formula & space group & system & theory & remark & result \\
\hline
monoclinic HfO$_{2}$($\bar{1}$11), initially bare, with O replaced by 2 Cl at 0.8 per nm² & - & recoil ejection of HfCl from the surface, Hf at z$_{top}$ − 2.45 Å (z$_{top}$ = highest atom), HfCl kicked as one unit along the outward normal with its shared ligands, bonded to the surface via 6 Hf-O and 1 Cl-Hf, A = 1.31 nm², T = 0 K, 19.76 eV recoil, single trajectory, fragment = kicked atoms + ligands that went with them − any that came off & r²SCAN molecular dynamics & - & force opposing the fragment's departure at 288.62 fs 1.42 eV/Å \\
α-cristobalite SiO2(101) with 4.9 single silanols per nm² & - & C atom (in a molecule with no bond to the surface; bonded to O and Co; one of 6 alike) of intact adsorbed dicobalt hexacarbonyl tert-butylacetylene, coverage 0.61 per nm² & r²SCAN+rVV10 & - & bond distance R(C–O) 1.14 Å; bond distance R(C–Co) 1.79 Å; height along the surface normal, measured from the adsorbate-free slab's topmost heavy atom 1.9 Å \\
OH⁻ attack on the Ge-O bond of Ge(OH)$_{3}$-OH in water & - & associative pathway, 3 additional explicit waters, etchant concentration 1 mol/L & DLPNO-CCSD(T)/CBS//B3LYP-D4 plus ωB97M-V/SMD solvation & this method missed its lab check & Gibbs free energy of activation ΔG‡ at 25 °C for the greatest climb from the reactants or any previously reached minimum 42.4 kJ mol⁻¹; log10 of the Eyring rate constant per bond (s⁻¹) at 25 °C and 1 M etchant 5.4 \\
Ge on Si's site near the interface of amorphous SiO2 on amorphous InGaZnO4 & - & 0.9 Å into the amorphous SiO2 from interface 2, at a site bonded to 4 O & HSE06 & one site in one model & net spin magnetic moment in charge state 0 0.00 μB; nearest-neighbor distance of the Ge atom, to O, charge state 0 1.737 Å; IAO charge of the Ge atom, charge state 0 1.68 e \\
c-BN & - & $\mathrm{H_{i}}$–$\mathrm{Va_{B}}$ pair, charge 0, spin 1, about C3v symmetry, nucleus: B with 4 N at 1.53 to 1.58 Å, 1.53 Å from the atom with the most spin, mean of 6 alike & r²SCAN on HSE06 geometries & in a test radical the isotropic part was over 25% off the all-electron value & ¹¹B Fermi contact term A$_{iso}$ -8.45 MHz; axial part b of the boron-11 hyperfine tensor (where A∥ = a + 2b) 1.32 MHz \\
amorphous Ga-Zn oxide (Ga:Zn = 1:1) & - & Zn atom (bonded to 4 O; 3.79 Å from the defect) at an O vacancy holding one H (charge +1; as H on metal; the missing O was bonded to 1 Ga and 3 Zn; nearest metals Zn at 1.7 Å, Zn at 2.0 Å, Ga at 2.1 Å, Zn at 2.9 Å and Ga at 3.4 Å) & r2SCAN & not checked against measurements; a learned potential made the glass; without the cell's charged background, about 0.2 eV higher per unit of positive charge; with the core hole its sign may differ & initial-state chemical shift of the Zn 1s binding energy from its mean in the defect-free film 0.49 eV; initial-state chemical shift of the Zn 1s XPS binding energy from the same atom's defect-free value 0.15 eV \\
NH$_{4}$⁺-assisted Ti–O cleavage by aqueous HF$_{2}$⁻ in the Ti(OH)$_{3}$-OTi(OH)$_{3}$ model of TiO$_{2}$ & - & pathway via initial coordination of the entering group to the metal, an alternative to the lowest one located, 3 additional explicit waters, preassembled etchant at 1 mol/L & LC-ωPBE-D3(BJ)/SMD//B3LYP-D4 & this method missed its lab check; the metal has fewer neighbors than in many solids, so may react far more easily than its film; the metal may hold too few waters; ωB97M-V's barriers on metals are below measured ones; forms with a further bridge, which can be much lower, were left out & Gibbs free energy of activation ΔG‡ at 25 °C for the greatest climb from the reactants or any previously reached minimum 55.5 kJ mol⁻¹ \\
ordered Hf$_{0.5}$Zr$_{0.5}$O$_{2}$ & Pc & $\mathrm{Ti_{Hf}}$–$\mathrm{La_{Hf}}$ pair, polar orthorhombic phase, Hf and Zr in alternate (001) planes, charge 0, spin 1/2, about C1 symmetry, nucleus: Zr with 7 O at 2.03 to 2.24 Å, 3.21 Å from the atom with the most spin & PBEsol on HSE06 geometries & a lower, rearranged state exists & Voronoi atomic spin population ρ -0.004 electrons \\
4-atom platinum cluster supported on monolayer PtSe$_{2}$ in the 1T phase & - & lowest total energy among the structures sampled, no cluster-surface reaction & PBEsol & the same calculation in r2SCAN+rVV10 missed its lab check; rests on an intact structure that is metastable against reacting with the surface & binding energy per atom relative to isolated adatoms (positive = bound) 0.74 eV; adatom detachment energy (one atom, final state an isolated adatom) 1.22 eV; E$_{f}$/atom, referenced to the bulk metal 2.00 eV; fragmentation energy, N → 2 + 2 atoms, both fragments adsorbed 1.69 eV \\
reaction HfCp2N* → HfCp2* + N* on Hf/N-terminated HfN(100) & - & - & optB88-vdW//rev-vdW-DF2 & this method puts whole depositions too far uphill; an adsorbate's ring lies on the surface, and has nearly left its metal & reaction energy at infinite separation of the adsorbed species 2.31 eV \\
alpha-Al$_{2}$O$_{3}$ & - & $\mathrm{Va_{Al}}$–$\mathrm{Hf_{Al}}$ pair, charge state -2 & r2SCAN & - & Bader charge of one Al atom 5.0 Å from the defect center 2.52 e \\
restructured bare β-Si$_{3}$N$_{4}$(0001) surface & - & one impact of a neutral 5 eV H atom, normal incidence, impact parameters 1.78 Å to N (0.8 Å deep) and 0.46 Å to Si (1.9 Å deep), slab at 0 K, depth measured from the topmost host atom, positive inward & r²SCAN molecular dynamics & one trajectory, not a mean & potential energy change at 0.3 fs -0.06 eV; potential energy change at 2.3 fs -0.09 eV; potential energy change at 4.3 fs 0.01 eV; potential energy change at 6.4 fs 0.75 eV; potential energy change at 8.7 fs 4.15 eV; potential energy change at 10 fs 2.62 eV \\
initially clean monoclinic WO$_{3}$(001) with 5.5 O per nm² each replaced by 2 Br & - & removal of one surface atom as WO2Br2(g), simulation cell with a 1.08 nm² cross-section parallel to the surface & RPBE//r²SCAN+rVV10 & not checked against measurements; a rebuilt layer, which a real surface needn't reach; an upper bound & ΔE$_{rem}$ (minimum over sites found, any ligands supplied by the surface) -0.91 eV \\
amorphous gallium zinc oxide with an atomic Ga:Zn ratio of 5:1 & - & Ga atom (neighbours O at 1.80, 1.82 and 1.86 Å; nearest metal Ga at 2.59 Å; 2.47 Å from the defect) at an O vacancy holding one H (charge 0; as H on metal; the missing O was bonded to 3 Ga; nearest metals Ga at 1.8 Å, Ga at 1.9 Å, Ga at 2.5 Å, Ga at 3.0 Å and Zn at 3.0 Å) & r2SCAN & a learned potential made the glass; this form is never the stable one in HSE06 & s-orbital spin population in the atom's PAW sphere 0.022 electrons; p-projected spin density integrated over the atomic PAW sphere 0.056 electrons; d contribution to the atomic spin moment inside the PAW sphere 0.024 electrons \\
amorphous indium zinc oxide with an atomic In:Zn ratio of 1:2 & - & O atom (bonded to 1 In and 3 Zn; 2.70 Å from the defect) at an O vacancy with one H 3.9 Å away (charge -1; as H on metal; the missing O was bonded to 1 In and 3 Zn; the metals nearest to the vacant site are In at 1.7 Å, Zn at 1.8 Å, In at 2.4 Å, In at 2.5 Å and Zn at 3.2 Å) & HSE06 on r²SCAN geometries & such values missed their lab check; a learned potential made the glass; it may ionize in a larger cell; metals trap two of the electrons, and in HSE06 such forms are almost never as stable as charge +1; includes a lasting rearrangement of the glass & ¹⁷O QCC (C_Q) -1.95 MHz \\
elementary step SiH$_{2}$I$_{2}$(ads) → SiH$_{2}$I(ads) + I(ads) on CH$_{2}$CHCH$_{2}$-precovered (2.9 nm⁻²) δ-Ni$_{2}$Si(100) with Ni termination, indexed in the b < a < c setting & - & 1.05 nm² of surface per periodic cell & harmonic transition-state theory on r²SCAN+rVV10//rev-vdW-DF2 & the same calculation in rev-vdW-DF2 missed its lab check on clean surfaces' barriers; the layer rearranges into a higher form than its reference, and a lower one may exist; it may split as it lands; the barrier may be too high, as the path starts above the reactants' lowest state; the saddle has no imaginary mode on a rigid slab; the barrier may be too low, as DFT didn't follow the whole path & log10(k$_{1}$/s⁻¹), forward step, T = 200 °C 3.0; log10(k$_{1}$/s⁻¹), forward step, T = 300 °C 4.6; log10(k$_{1}$/s⁻¹), forward step, T = 400 °C 5.7 \\
initially bare tetragonal SrTiO3(001), SrO-ended, after replacing 7.4 O per nm² by 2 Cl each & - & 1.21 nm² cell & r²SCAN+rVV10 & a rebuilt layer, which a real surface needn't reach & mean QTAIM (Bader) atomic charge in the starting surface, surface Ti subsequently bonded to 1 added Cl 2.32 e; mean net atomic charge (Bader) after modification, surface Ti with 1 added Cl neighbours 2.28 e; d$_{bb}$(Ti–O), mean over intact back bonds, before modification, surface Ti bonded to 1 added Cl 1.958 Å; d$_{bb}$(Ti–O), mean over intact back bonds, after modification, surface Ti bonded to 1 added Cl 1.946 Å \\
W(Ag) Σ3 (111)/[1$\bar{1}$0] symmetric tilt grain boundary, bcc W host with Ag at the boundary & - & 1 solute atom per 0.70 nm² & RPBE & only its sign in r2SCAN was checked against measurements & Rice-Wang ΔW$_{sep}$ per solute, no solute migration to a better surface site after cleavage (< 0 embrittling) -1.35 eV \\
reaction CH3OH* → CH3* + OH* on Ru(10-15) precovered with 1.2 dmbd per nm² & - & 1.69 nm² cell, dmbd: 2,3-dimethylbutadiene & r²SCAN+rVV10//rev-vdW-DF2 & not checked against measurements & reaction energy at infinite separation of the adsorbed species -1.65 eV \\
an O dangling bond (backed by one Si) near the interface of SiO2 on Si0.5Ge0.5(001) strained to Si & - & 5.3 Å into the amorphous SiO2 from interface 1, total charge 0, reaction: O-H + H′2 → O-H′ + HH′ & RPBE + transition-state theory with a kT/h prefactor & one path at one site in one model; the reactants have a lower arrangement; the same calculation in HSE06 missed its lab check & lg(k$_{f}$/s⁻¹), ZPE-corrected, at 125 °C -19.3; lg(k$_{f}$/s⁻¹), ZPE-corrected, at 400 °C -5.9 \\
N on Si's site near the interface of HfO2 on Si(001) & - & 1.8 Å into the Si from interface 1, the upper (001) face of Si against HfO2 & HISS & one site in one model; a metastable level in HSE06; includes a wider rearrangement of the stack; its rebonding leaves an atom further out short of a bond; the same calculation in HSE06 missed its lab check & trap energy E$_{T}$ − E$_{V}$ for the -2/-3 transition, referenced to the Si valence band 0.98 eV \\
glassy GeSe$_{2}$ & - & one H2 molecule, lowest-energy interstitial site of one cell, centre 3.24 Å from the nearest pristine host atom, shortest contact with the host H···Se 3.01 Å & rev-vdW-DF2 on r²SCAN+rVV10 geometries & not checked against measurements; a learned potential made the glass & binding energy of the dissolved species in the host (free gas as zero, negative if bound) -0.13 eV \\
amorphous indium zinc oxide with an atomic In:Zn ratio of 1:5 & - & O atom (bonded to 4 Zn at 1.97 to 2.15 Å), undefected host, quenched structure no. 3 & r2SCAN & such values missed their lab check; a learned potential made the glass & ¹⁷O QCC (C_Q) -3.12 MHz; asymmetry η$_{Q}$ of the quadrupole coupling tensor 0.22 \\
bixbyite In2O3 & Ia-3 & Au on In's site, charge +1, spin 1/2, on the In site with 6 O at a mean 2.18 Å, about Ci symmetry, nucleus: In with 6 O at 2.13 to 2.23 Å, 3.87 Å from the atom with the most spin, mean of 2 alike & HSE06 & this charge is never the stable one & Voronoi atomic spin population ρ 0.001 electrons; s-orbital spin population in the atom's PAW sphere -0.001 electrons; integrated d spin density inside the atomic PAW sphere 0.002 electrons \\